Simulation summary

* hexagonal zirconium chromium molybdenum phosphide ZrCr3Mo3P4 in P-6m2: r2SCAN (remark: doubtful) volume 14.6 Å³/atom
* monoclinic strontium tin lead sulfide Sr4SnPbS6 in C2: SevenNet-l3i5 (machine-learned potential) shear modulus (Hill average) 25.86 GPa, Young's modulus (Hill average) 66.18 GPa, highest zone-centre vibration of the computed cell 229.8 cm⁻¹, energy of mixing from Sr2SnS3 and Sr2PbS3 in the C2/c structure 0.990 meV/atom, Poisson's ratio (Hill average) 0.279, longitudinal speed of sound in a polycrystal 4.396 km/s
* ScZrRuIn in P4mm: r2SCAN+SOC (remark: doubtful: it includes the strain energy of another functional's geometry) formation energy -0.61 eV/atom
* tetragonal ordered Mg0.2Cd0.8S in I-4m2, (100) facet, slab thickness = 8.2 Å: PBEsol+D3(BJ) ionization energy 6.02 eV
* FrLuSe2 in R-3m, (11-20) surface, 6.2 Å film: mBEEF ionization energy 4.08 eV
* cubic intermetallic Nb6RhAu in Pm-3, Zr-on-Nb substitution, substituted fraction x = 1/24: HSE06 substitution energy -0.22 eV
* monoclinic Pt3SnS2Se6 in Pm, sheet, 2 ML: HSE06+D3 (remark: doubtful) electron affinity 4.72 eV
* tetragonal cadmium mercury zinc selenide Cd2Hg2ZnSe5 in I-4m2, (100) facet, slab thickness = 8.5 Å: PBEsol surface energy 0.28 J/m2